LDA run on Ni₂AuCu (I4̄m2) finished: density of states within about 0.2 eV of the Fermi level = 1.371 states/eV per atom, mean Fermi velocity = 1.957 10⁵ m/s, spin polarisation near the Fermi level = -50.97 %, largest spin moment on one atom = 0.276 μB
r²SCAN run on Hf₂Zr₂MoC₅ (R3m), V_C[0] center (site 1 of 5), pure-element reservoirs, 30-atom supercell finished: formation energy = 1.27 eV
r²SCAN run on MoFe₄ (I4/m), Fe_Mo[0] center, Mo-rich case, periodic cell with 25 atoms (remark: doubtful: it includes the strain energy of another functional's geometry) finished: formation energy = -0.59 eV
PBEsol run on hexagonal ZrP, Hf_Zr center, substituted fraction x = 1/16 finished: density of states within about 0.4 eV of the Fermi level = 0.291 states/eV per atom
PBEsol run on Cr2MoVN4 (P-6m2), (11-20) surface, 6.9 Å film (remark: doubtful) finished: magnetic moment = 0.15 μB/atom
HSE06 run on ordered In₀.₂₅Ga₀.₅Al₀.₂₅P (Pm), Zn_In center, substituted fraction x = 1/4 finished: theoretical widest gap near the Fermi level = 1.949 eV, theoretical gap between filled and empty levels = 0.000 eV
r²SCAN run on (110) zinc-blende AlAs surface (F4̄3m), t_film = 16.1 Å finished: surface energy = 0.86 J/m2
PBEsol run on Ga₂AlAs₃ (F222) finished: volume = 18.3 Å³/atom
r²SCAN run on (100) BaCoTe₂O₈ surface (C2/m), t_film = 12.7 Å finished: magnetic moment = 0.25 μB/atom
r²SCAN run on (101) AuCu₈ surface (I4/mmm), t_film = 9.9 Å finished: work function = 4.47 eV
MACE-MPA-0 (machine-learned potential) run on Ni3AgAl4 (P4/mmm), neutral Ni vacancy (site 2 of 2), 32-atom cell, from the pure elements finished: formation energy = 1.29 eV
r²SCAN run on SrCu₄As₂ (P4₂/mnm), Asᵢ[0] center, pure-element reservoirs, 28-atom supercell finished: formation energy = 2.15 eV